DFT (LDA) run on monoclinic In2Ga3AlAs6 (Pm, No. 6), neutral point defect Al_In (site 1 of 2), pure-element reservoirs, 24-atom supercell (remark: doubtful: it includes the strain energy of another functional's geometry) finished: energy of formation = -0.49 eV
r²SCAN+SOC run on PtNiSi2 (Pmc21), (010) surface, 5.8 Å film (remark: doubtful: it includes the strain energy of another functional's geometry) finished: surface energy = 2.19 J m⁻²
PET-OMAD-S (machine-learned potential) run on InN, (10-10)-oriented surface, 12.3 Å thick layer finished: surface energy = 1.33 J m⁻²
EAM (force field) run on Ni5Ag2 (C2/m), (100) surface, 15.3 Å film finished: surface energy = 1.51 J m⁻²
DFT-PBE run on trigonal Mg2CdZnS4 (P3m1, No. 156), (11-20)-oriented surface, 8.1 Å thick layer finished: average nearest-neighbour interatomic distance = 2.383 Å, film thickness (nucleus to nucleus) = 6.748 Å, shortest nearest-neighbor distance = 2.263 Å
DFT (r2SCAN) run on Pb6S3SeTe2 (C2/m), (100) surface, 6.6 Å film (remark: doubtful: it includes the strain energy of another functional's geometry) finished: surface energy = 0.49 J m⁻²
DFT-PBE run on CoAgAl2 (P4mm) finished: average DOS within approximately ±0.2 eV of the Fermi level = 0.424 states/eV per atom, mean carrier speed at the Fermi energy = 4.737 10⁵ m/s, spin polarization near the Fermi level = -10.46 %, maximum local spin moment = 0.797 μ_B
r²SCAN+rVV10 run on brucite H2MgO2, nanosheet, thickness of 4 layers finished: valence band maximum below the vacuum level = 4.71 eV